Calculated properties

At the r²SCAN level, In4NP3 in #160 ((0001) biaxial strain, ε = +2%) shows a calculated E_gap of 0.00 eV. According to HSE, CoNiCu in #107 has a lowest zone-centre optic mode frequency (negative when imaginary) of 144.2 cm-1. At the HSE level, TiNiPt5 in #123 shows a DOS near E_F (about ±0.2 eV) of 0.434 states/eV per atom, a degree of spin polarisation around E_F of -32.86 % and a largest on-site spin moment of 1.422 Bohr magnetons. According to r²SCAN+SOC, HfRu2B2 in I4/mmm has a DOS near E_F (about ±0.2 eV) of 0.581 states/eV per atom. According to GGA-PBEsol, ordered PtSn0.5Si0.5S in #4 has a m_h* (harmonic average over directions) of 0.360 m₀, a Hill-averaged shear modulus G_H of 72.61 GPa, a VRH-averaged elastic modulus E of 186.8 GPa, a highest Gamma-point phonon wavenumber of the calculated cell of 377.7 cm-1, an alloy formation enthalpy from the Pca21 parent compounds PtSiS and PtSnS of 44.73 meV atom⁻¹ and a ν_VRH of 0.286. According to LDA, ordered TlGaSe1.5Te0.5 in #160 has a formation energy per atom of -0.28 eV atom⁻¹. At the GAM level, ordered MgGe0.5Si0.5N2 in #82 shows a formation energy per atom of -0.50 eV atom⁻¹. At the SCAN+rVV10 level, CdZn2SeTe2 in #3 shows a calculated E_gap of 0.52 eV. At the HSE level, GeS2 in #122 (biaxially strained by +3% in the (001) plane, cell otherwise fixed) (remark: without LO-TO splitting) shows a highest Γ-point phonon frequency of 402 cm-1. According to r²SCAN+SOC, In2SnSb in #160 has a DOS near E_F (about ±0.2 eV) of 0.443 states/eV per atom and a mean Fermi speed of 7.988 10⁵ m/s. At the GGA-PBEsol level, CaZn2P2 in #164 ((0001) biaxial strain, ε = -3%) (remark: without LO-TO splitting) shows a highest Γ-point phonon frequency of 317 cm-1. At the MS0 level, AlIn2N3 in #44 shows a calculated E_gap of 0.76 eV.